Computed values

According to GGA-PBE, the (110) surface of Co2AgCu in P4mm (3.8 Å film) has a net spin moment of 0.95 Bohr magnetons per atom.